DFT results

Q: What does r2SCAN+U give for BaV₂O₅ (#59) (remark: without LO-TO splitting)?
A: The highest optical phonon frequency at Γ is 947 cm-1.

Q: What does r2SCAN meta-GGA give for post-perovskite calcium ruthenium trioxide (remark: without LO-TO splitting)?
A: The highest optical phonon frequency at Γ is 728 cm-1.

Task: estimate the r2SCAN+U result for Hg₂Ni₂SF₆ (#227) (remark: has imaginary modes; without LO-TO splitting).
Answer: highest optical phonon frequency at Γ 452 cm-1

Task: estimate the r2SCAN meta-GGA result for BaY₂GeN₄ (#63) (remark: without LO-TO splitting).
Answer: highest optical phonon frequency at Γ 788 cm-1

Q: What does r2SCAN+rVV10 give for LiGa(NH₂)₄ (#4) (remark: without LO-TO splitting)?
A: The highest optical phonon frequency at Γ is 3568 cm-1.

Task: estimate the r2SCAN+U result for LaYTi₂O₆ (#26) (remark: without LO-TO splitting).
Answer: highest optical phonon frequency at Γ 650 cm-1

Q: What does r2SCAN meta-GGA give for In₂AlP₃ (#119) (remark: without LO-TO splitting)?
A: The highest optical phonon frequency at Γ is 414 cm-1.

Task: estimate the r2SCAN+rVV10 result for Rb₂GeS₃ (#12) (remark: without LO-TO splitting).
Answer: highest optical phonon frequency at Γ 438 cm-1